compound & space group & system & functional & remark & result \\
\hline
In-Ga-O in the amorphous phase (In:Ga at. ratio 1:2) & - & Ga atom (bonded to 4 O; 3.87 Å from the defect) at interstitial H (charge -1; as a hydroxyl; nearest metals Ga at 2.3 Å, Ga at 2.4 Å, Ga at 2.6 Å, Ga at 3.0 Å and In at 3.3 Å) & HSE06 on r2SCAN geometries & such values missed their lab check; a learned potential made the glass; metals trap two of the electrons, and in HSE06 such forms are almost never as stable as charge +1 & ⁷¹Ga NMR quadrupolar coupling parameter C_Q 9.8 MHz \\
*CHCHO + *O → *CHCO + *OH on Rh(100) & - & - & rev-vdW-DF2 & - & transition-state C–H bond length for the bond being broken 1.47 Å; r(H···O) of the newly forming bond in the transition structure 1.25 Å; ν‡ (magnitude of the imaginary frequency, fixed slab) 1637 1/cm; Q_ads^TS (Bader, net) -1.16 e; ΔZPE‡ (forward) -0.16 eV \\
Nb4N3 & I4/mmm & dissolved Pt, rich limits set by the pure elements or spontaneous vacancies, ignoring other compounds & optB86b-vdW on r2SCAN geometries & the same calculation in r2SCAN missed its lab check & Q (V_Nb mechanism, equilibrium, Nb-rich, from the most stable site) 4.96 eV; N-rich equilibrium activation enthalpy of diffusion via V_Nb, with its most stable site as the zero of energy 2.95 eV \\
cluster of 5 Ru atoms on a MoTe2 monolayer & - & - & r2SCAN+rVV10 & this method missed its lab check; reactions weren't searched for, so a lower one may exist & energy of a surface-bond-breaking form relative to the ground-state intact form -8.38 eV \\
hydroxylated monoclinic ZrO2 (-111) surface with terminal OH, bridging OH and H2O at 2.3, 2.3 and 2.3 nm⁻² & - & etch step *Zr + *OH + HI(g) → *Zr-I + H2O(g) (HI turning OH into H2O), 1.33 nm² supercell & rev-vdW-DF2//r2SCAN+rVV10 & not checked against measurements; no saddle was found & overall Ea (max. rise from any state to a later one, incl. desorption) 1.05 eV \\
hexagonal B2Zr & P6/mmm & migration of the antimony interstitial & optB86b-vdW on r2SCAN geometries & not checked against measurements & in-plane migration barrier, (001) plane 3.28 eV; upper-bound activation energy for migration in three dimensions 5.86 eV; ΔE (true interstitial − most stable form, on a host atom's site) 3.54 eV; migration barrier for purely interstitial diffusion, without occupying a host lattice site 2.59 eV \\
monoclinic Ga2O3 & - & fluorine-on-oxygen substitution next to a titanium-on-gallium substitution, charge +1, spin 1/2, on the O site with 3 Ga at a mean 1.91 Å and the Ga site with 6 O at a mean 2.00 Å, about C1 symmetry, nucleus: Ga with 4 O at 1.83 to 1.86 Å, 3.34 Å from the atom with the most spin & HSE06 & - & spin-up minus spin-down electron count in the atom's Voronoi cell 0.003 electrons; site-projected net spin of s character (PAW sphere) 0.002 electrons; p-orbital spin population in the atom's PAW sphere 0.002 electrons \\
a-In–Ga–Zn–O with cation ratio In:Ga:Zn = 10:1:1 & - & O atom (bonded to 2 In, 1 Ga and 1 Zn; 3.37 Å from the defect) at an O vacancy (charge 0; the missing O was bonded to 3 In and 1 Ga; nearest metals Ga at 1.5 Å, In at 2.2 Å, In at 2.2 Å, In at 2.8 Å and In at 3.6 Å) & HSE06 on r2SCAN geometries & such values missed their lab check; a learned potential made the glass; the structure isn't a minimum in HSE06; includes a lasting rearrangement of the glass & oxygen-17 quadrupolar coupling C_Q 2.24 MHz \\
ordered Hf0.5Zr0.5O2 & Pc & tungsten-on-hafnium substitution next to a hafnium vacancy, polar orthorhombic phase, Hf and Zr in alternate (001) planes, charge -3, spin 1/2, about C1 symmetry, nucleus: Hf with 7 O at 2.07 to 2.21 Å, 3.75 Å from the atom with the most spin & PBEsol on HSE06 geometries & - & spin-up minus spin-down electron count in the atom's Voronoi cell 0.003 electrons \\
cubic CoSi2 & Fm-3m & one F atom captured by the Si monovacancy, 1 Si and 2 Co around the fluorine atom & r2SCAN & - & Bader charge on F -0.86 e; F Bader volume 9.9 Å³ \\
the reaction SiH3CH3* → CH3* + SiH3* on Si-terminated PtSi(011) (axes b < a < c) precovered with 4.4 PF3 per nm² & - & 1.58 nm² cell & harmonic transition-state theory on RPBE//rev-vdW-DF2 & the layer rearranges into a lower form than its reference; counts from the reactant's rearranged layer; the search may have missed a lower arrangement of the layer; the reactant is unbound in this method, so this means little & log10(k1/s⁻¹), forward step, T = 200 °C -9.0; log10(k1/s⁻¹), forward step, T = 300 °C -5.6; log10(k1/s⁻¹), forward step, T = 400 °C -3.3 \\
InP & - & carbon-on-phosphorus substitution next to a phosphorus vacancy, charge +1, spin 1/2, about Cs symmetry, nucleus: In with 4 P at 2.55 to 2.59 Å, 4.11 Å from the atom with the most spin, mean of 2 alike & HSE06 & this charge is never the stable one; the isotropic part lacks core polarization & ¹¹⁵In hyperfine A-tensor eigenvalue with the smallest absolute value 53.0 MHz; intermediate-magnitude principal value of the ¹¹⁵In hyperfine tensor 54.0 MHz; ¹¹⁵In hyperfine A-tensor eigenvalue with the largest absolute value 64.2 MHz \\
unsupported monolayer h-BN & - & one impact of a neutral 35 eV Ar atom, incident along the normal, aimed at a point 0.1 Å from the middle of the widest gap between the top atoms, on a line that passes 1.35 Å from N at the top and 1.38 Å from B at the top, slab at 0 K, depths below the host's highest atom, negative above it & r2SCAN molecular dynamics & one trajectory, not a mean & projectile depth at 1 fs -3.22 Å; projectile depth at 6 fs -2.57 Å; projectile depth at 11.1 fs -1.92 Å; projectile depth at 16.6 fs -1.28 Å; projectile depth at 19.2 fs -1.03 Å; projectile depth at 26.3 fs -0.58 Å \\
α-AlF3(01-12) at its sixfold site & - & ligand transfer F* + TiCl4 → Cl* + TiFCl3, which hands Cl to a top Al atom (originally bonded to 6 F; already with 1 Cl in place of as many F), 1.92 nm² cell & ωB97M-V//r2SCAN+rVV10 & not checked against measurements; the ligand ends on another atom & ΔE (separated reactants → separated products) 0.07 eV \\
ML SnSe2 atop polar ML CuBiP2Se6 & - & SnSe2(√3×√3)/polar layer(1×1), interlayer twist 30°, polar layer strained to commensurability, its Cu side at the interface, its dipole toward the interface & HSE06 on r2SCAN+rVV10 geometries & not checked against measurements & valence band maximum relative to the vacuum above (at 0.50 of the way from Γ to M in the supercell's folded zone) -6.151 eV; fraction of the VBM state localized on layer 1 from the bottom 96 %; fraction of the VBM state localized on layer 2 from the bottom 4 %; CBM relative to the vacuum level above, at M of the folded supercell Brillouin zone -5.044 eV; wavefunction weight on layer 1 from the bottom at the conduction band edge Ec 4 %; wavefunction weight on layer 2 from the bottom at the conduction band edge Ec 96 % \\
NbC & Fm-3m & interstitial Cl, most stable site, Cl taken from Cl2 gas & r2SCAN+rVV10 on rescaled r2SCAN geometries & not checked against measurements; the defect's cell may have distorted, which slightly raises its energy; the small cell strains the interstitial, raising its energy & solution energy E_sol excluding zero-point energy 6.53 eV; ZPE-corrected solution energy (ZPE from r2SCAN) 6.57 eV \\
tetragonal MoSi2 & I4/mmm & Mo randomly substituted for Si, 12.2 defects per 100 total sites or 18% of Si sites, initial moments parallel, no phonons, isotropic average, spin-up and spin-down conductivities summed & PBEsol + Kubo-Greenwood & the true value may be far higher, owing to localization; the host has few or slow carriers, so it may be off severalfold; run without spin, though such a defect may be magnetic; a cell changed shape, which a film might not allow; relaxed without spin & residual resistivity ρ0 317 uOhm cm; ρ_res/c (c = defect concentration) 26 μΩ cm per % of sites \\
Ti monomer at an A step (square microfacet) on Al(111) & - & - & RPBE & the same calculation in r2SCAN+rVV10 missed its lab check on metal adatoms; the adatom is metastable, as it's lower once it enters or rearranges the surface & adsorption energy of the adatom attached to the step from the lower terrace, free-atom reference (negative = bound) -4.043 eV \\
α-cristobalite SiO2(101) slab with 4.9 single Si–OH groups per square nanometer of surface & - & reaction O-Si(SiCl3)Cl2* + glycol → O-Si(SiCl3)Cl(OCH2CH2OH)* + HCl (co-reactant's ligand exchange; following O-H* + Si2Cl6 → O-Si(SiCl3)Cl2* + HCl; the grafted Si is bonded to one O of the surface; SiCl3 = trichlorosilyl), 1.63 nm² surface cell & HSE06-D3(BJ)//r2SCAN+rVV10 with a CCSD(T) cluster correction & r2SCAN+rVV10 missed its lab check on barriers; a higher saddle may lie on the way & energy barrier relative to the adsorbed reactants 0.76 eV; transition state energy ETS referenced to the non-interacting reactants -0.23 eV; transition-state energy relative to the adsorbed products 0.64 eV; overall Ea (max. rise from any state to a later state, incl. desorption) 0.76 eV \\
polar o-Hf0.75Zr0.25O2 with 6.25% of the cations replaced by Sc and 1.56% of the O sites left vacant as compensation & - & zero stress, single Hf23Zr7Sc2O63 SQS, homogeneous polarization switching via the tetragonal phase & PBEsol & the same calculation in r2SCAN+rVV10 missed its lab check; real films switch at far lower fields & forward intrinsic coercive field (maximum-slope estimate from the switching path) 12.8 MV/cm; intrinsic coercive field for backward switching, from the steepest slope of the energy path 12.6 MV/cm \\
amorphous HfO2 with 6.7 F per nm² & - & surface Hf atom (bonded to 3 O and 3 F; 2.7 Å below the adsorbate-free surface's top heavy atom) beside intact adsorbed N2H4, coverage 0.84 per nm² & PBEsol ΔSCF on r2SCAN+rVV10 geometries & its lab check passed, but had no case like this; one small patch, and a learned potential made the glass; the surface is metastable, as it has a lower form; a bond of the surface opens; less sure for a transition metal in a compound & Hf 4f7/2 core-level shift with respect to the substrate line 0.83 eV \\
Ge & - & bismuth substitutional next to a bismuth substitutional, minimum-energy configuration at every charge state & HSE06 & the pair may not be bound & ε(+2/0) − E_VBM at ΔV/V = -1.5% (hydrostatic) 0.419 eV; ε(+2/0) − E_VBM at ΔV/V = +1.5% (hydrostatic) 0.442 eV; thermodynamic transition level +2/0 above the valence band edge for -2% biaxial strain on (001), in the most stable defect orientation 0.302 eV; thermodynamic transition level +2/0 above the valence band edge for +2% biaxial strain on (001), in the most stable defect orientation 0.265 eV; Fermi level above EV at which the stable charge state changes between +2 and 0, for the lowest-energy defect orientation at -1% strain under uniaxial stress along [110] 0.355 eV; Fermi level above EV at which the stable charge state changes between +2 and 0, for the lowest-energy defect orientation at +1% strain under uniaxial stress along [110] 0.389 eV \\
substitution of NO3⁻ for H2O in aqueous [Mn(H2O)6]³⁺ to form [Mn(HNO3)(OH)(H2O)4]²⁺ & - & ligand, in any protonation state: nitrate & ωB97M-V/C-PCM//B3LYP-D4 with no outer waters & the same calculation in ωB97M-V/SMD missed its lab check & log₁₀ K_bind (25 °C) 10.8 \\
zincblende Si0.5Ge0.5 & - & tungsten-on-silicon substitution, ordered alloy, lowest-energy configuration for each charge state & HSE06 & the same atoms are lower as another defect; the spin is unsure; not checked against measurements & lowest principal value of the elastic dipole tensor for q = -1, EF = E_VBM (positive = expansive) 2.9 eV; intermediate principal value of the elastic dipole tensor (positive = expansive) for charge state -1, Fermi level at the VBM 2.9 eV; elastic dipole tensor, max. principal value (q = -1, EF at VBM, > 0 for expansion) 4.9 eV \\
RhF6 adsorbate on RhSi(011) in the MnP structure type (axis setting b < a < c), Si-terminated and precovered with 20.2 Rh atoms per nm² & - & 1.58 nm² surface supercell & rev-vdW-DF2 & this method missed its lab check on clean surfaces; an adsorbed state may be short-lived & ΔE_ads (negative for stable adsorption) -5.51 eV \\
In-Ga-O in the amorphous phase (In:Ga at. ratio 1:5) & - & O atom (bonded to 3 Ga at 1.82 to 2.02 Å), defect-free, melt-quenched sample 7 & HSE06 on r2SCAN geometries & such values missed their lab check; a learned potential made the glass & oxygen-17 quadrupolar coupling C_Q 4.96 MHz \\
CHC adsorbed on Al/Cu-terminated θ-CuAl2(101) & - & - & rev-vdW-DF2 & this method missed its lab check & formation energy relative to CH4(g) and H2(g) 3.43 eV \\
HfSiO4 & I41/amd & interstitial Au, in the lowest form on its migration path & HSE06 & not checked against measurements & defect relaxation volume in charge state +1 at EF = E_VBM 14.3 Å³; ΔV_rel (q = +1, EF = EC) 18.3 Å³ \\
gas-phase dissociative electron attachment e⁻ + MgCp(CF3) → Mg(CF3)⁻ + Cp & - & - & ωB97M-V//ωB97X-D3(BJ) & not checked against measurements & thermodynamic threshold (T = 0 K) 2.06 eV \\
a-In–Ga–Zn–O with cation ratio In:Ga:Zn = 1:3:6 & - & O atom (bonded to 1 In, 1 Ga and 1 Zn at 1.85 to 2.13 Å), defect-free, melt-quenched sample 7 & r2SCAN & such values missed their lab check; a learned potential made the glass & oxygen-17 quadrupolar coupling C_Q 3.36 MHz; ηQ 0.56 \\
β-Si3N4(0001) with 6.0 NH2 and 6.0 NH per nm² & - & band of the free N-H stretch of hydrogen-bonded NH2 bonded to Hf and Si (the lower in wavenumber of 2 such; one mode per cell) at the reacting site after the step N-HfCl(NH2)2* + NH3 → N-Hf(NH2)3* + HCl (earlier: HfCl4 binds at N-H and loses Cl as HCl, then NH3 replaces the grafted group's Cl with NH2, releasing HCl (twice)), 1.5 nm² cell & PBEsol & such values missed their lab check in r2SCAN+rVV10; the product may have lower forms & harmonic wavenumber 3397 1/cm \\
reaction Zr(N(CH3)2)3(Cp)* + H* → Zr(N(CH3)2)2(Cp)* + HN(CH3)2* on Al-terminated D023-ZrAl3(110) & - & - & harmonic transition-state theory on optB88-vdW//rev-vdW-DF2 & the same calculation in rev-vdW-DF2 missed its lab check on barriers; the saddle is only one stage's, and another may be higher; DFT didn't follow the whole path & base-10 logarithm of the per-site forward rate constant in s⁻¹ at 200 °C and unit coverages 0.3; base-10 logarithm of the per-site forward rate constant in s⁻¹ at 300 °C and unit coverages 2.5; base-10 logarithm of the per-site forward rate constant in s⁻¹ at 400 °C and unit coverages 4.1; log10 of the reverse rate constant in s⁻¹ at 300 °C, per site at unit coverages -7.1 \\